Calculated properties

hybrid DFT (HSE06) run on V_O near the interfaces of a HfO2/SiO2 bilayer on Si(110), 0.2 Å deep in a-SiO2 from interface 1 with the top (110) surface of Si, 2-fold Si-coordinated site (remark: one site in one model) finished: net spin magnetic moment in charge state +2 = 0.00 Bohr magnetons, shortest Si-Si distance across the vacancy in charge state +2 = 4.07 angstrom
r²SCAN+rVV10 run on α-cristobalite SiO2(101) with a single-silanol density of 4.9 nm⁻², band of the bend of OH bonded to La and Si (mixed with the Si-O stretch of OH bonded to La and Si; the 2nd highest in wavenumber of 3 such; one mode per cell) at the reacting site after the step La-O-H* + HfCl4 → La-O-HfCl3* + HCl (earlier: LaCp3 binds at O-H and loses Cp as CpH, then H2O replaces the grafted group's Cp with OH, releasing CpH (twice)), A_cell = 1.6 nm² (remark: such values missed their lab check in r2SCAN+rVV10; the product may have lower forms) finished: harmonic vibrational wavenumber ν̃ = 931 cm⁻¹
B3LYP-D4/C-PCM run on the aqueous cleavage of the Si-N bond of SiF3-NHSiF3 (a cluster model of silicon nitride) by F⁻, 3 further explicit waters, etchant at 1 mol/L, associative path (remark: this method missed its lab check; ωB97M-V's Si-N barriers are far below those from measured etch rates) finished: Gibbs free energy at 25 °C of the upper point relative to the lower point (points taken from the ωB97M-V barrier) = 50.1 kJ mol⁻¹
detailed balance with unit sticking on rev-vdW-DF2 run on CH4 adsorbed on Al-terminated D023-ZrAl3(110) (remark: this method missed its lab check on binding energies) finished: log10 of the desorption rate constant in s⁻¹ at 200 °C = 11.3, log10 of the desorption rate constant in s⁻¹ at 300 °C = 11.4, log10 of the desorption rate constant in s⁻¹ at 400 °C = 11.4
r²SCAN+rVV10//rev-vdW-DF2 run on Ir(CH2CHCH2)(CO)3* dissociation to Ir(CH2CCH2)(CO)3* + H* on NH/Ir(111) with 5.6 NH species/nm², lateral cell area: 1.61 nm² (remark: the same calculation in rev-vdW-DF2 missed its lab check on clean surfaces' barriers; the layer has a lower arrangement that the search missed; the layer rearranges into a higher form than its reference, and a lower one may exist; the search may have missed a lower arrangement of the layer) finished: energy of the activated complex relative to the reactant in the gas phase = -3.23 eV, change in apparent activation energy relative to the clean surface, both measured from the gas phase = 0.93 eV
DD-r²SCAN run on GaN, Li_{Ga}–Zn_{Ga} complex, net magnetization 1 μB (q = 0), 2 μB (q = -1), metastable geometry for q = 0 (remark: may be a broken-symmetry spin state) finished: offset ΔQ of the potential energy curve minima for charge states 0 and -1 = 1.86 amu^½ Å, ΔR_max between charge states 0 and -1 = 0.22 angstrom
DFT (r2SCAN) run on polar orthorhombic (Pca21) Hf0.5Zr0.5O2 with Ca on 6.25% of the cation sites and compensating vacancies on 3.12% of the O sites, +2% biaxial strain relative to the polar phase's (001) plane, lowest-energy orientation for this phase, one Hf15Zr15Ca2O62 SQS cell (remark: not checked against measurements) finished: energy relative to the polar orthorhombic Pca2_1 film = -17.6 meV per formula unit
r²SCAN + T-matrix and Boltzmann transport run on ZnO, Cu_{Zn} defect, charge state +1, 2 unpaired electrons, free-carrier scattering neglected, defect concentration 1 × 10²⁰ cm⁻³ (remark: this method missed its lab check on dopants that give free carriers; leaves out scattering by the defect's spin or reorientation; the change in the bonds probably reaches beyond the atoms calculated; the longest shear waves are probably too slow; sensitive to a small gap between the defect's levels) finished: average phonon-defect scattering rate at 0.5 THz due to the mass difference only = 9.7e-06 ns⁻¹, average phonon-defect scattering rate at 1 THz due to the mass difference only = 0.00015 ns⁻¹
DFT (r2SCAN) run on V_Ga near the Al2O3/(0001)-oriented GaN interface, d = 0.8 Å into GaN, interface 1: Ga-polar GaN(0001)/Al2O3 (remark: one site in one model; a metastable level in HSE06; a broken-symmetry spin state; the same calculation in HSE06 missed its lab check) finished: (0/-1) charge transition level above the VBM of GaN = 0.56 eV
LC-ωPBE-D3(BJ)/SMD//B3LYP-D4 run on breaking of the Si-O bond in a cluster model of SiO2, Si(OSiH3)F2-OSiH3, on reaction with HF2⁻ in the aqueous phase, 1 additional explicit water molecule(s), etchant 1 mol/L, associative pathway (remark: this method missed its lab check; the change with temperature is unreliable; with so few waters the barrier may be far off) finished: log10 k (Eyring, per bond, k in s⁻¹, 80 °C, 1 M etchant) = 4.2
optB86b-vdW on r²SCAN geometries run on TiSi2 (Fddd), Sc on Ti's site (remark: not checked against measurements) finished: solution energy of Sc relative to bulk Sc and bulk Ti = 0.71 eV
r²SCAN molecular dynamics run on InP (F-43m), recoiling In atom, bonded to 4 P, 144-atom cell at 0 K, kicked about 3° off [-1-1-1], 68° from pointing at a bonded neighbour, on a line that passes 2.2 Å from the P atom 4.4 Å ahead (remark: not checked against measurements; may be off, as a trajectory didn't conserve energy well; from the kinematics of one head-on collision with a free atom) finished: lowest H ion impact energy that can deliver the threshold recoil for any residual damage = 301 eV, lowest He ion impact energy that can deliver the threshold recoil for any residual damage = 79.9 eV, lowest B ion impact energy that can deliver the threshold recoil for any residual damage = 33.1 eV, lowest F ion impact energy that can deliver the threshold recoil for any residual damage = 21.3 eV, lowest Ar ion impact energy that can deliver the threshold recoil for any residual damage = 13.6 eV, lowest As ion impact energy that can deliver the threshold recoil for any residual damage = 10.9 eV